First-principles data

Q: What does r2SCAN+rVV10 give for a free-standing (010) film of 6 cation layers cut from monoclinic (P21/c) ZrO2 (with 2 × (O replaced by 2 F) on each face per 27 Å² cell) (remark: not checked against measurements; the k-mesh can miss a band edge)?
A: The E_vac − E_VBM averaged over both surfaces is 9.11 eV, the E_vac − E_CBM averaged over both faces is 4.80 eV and the calculated electronic band gap (counting any surface states) is 4.32 eV.

Task: estimate the one-shot HSE06 on r2SCAN+rVV10 orbitals and geometries result for an isolated slab with 12 metal-atom layers built from bulk non-polar Pbcn Hf0.5Zr0.5O2 in the (011) orientation (clean slab, Hf and Zr on alternating planes, indexed to a 4.9 × 5.7 × 5.2 Å bulk cell) (remark: this method missed its lab check; the k-mesh can miss a band edge).
Answer: depth of the bulk valence band maximum below the higher of the two surface vacuum levels 8.80 eV and ionization energy from the bulk VBM at the surface with the lower vacuum level 8.41 eV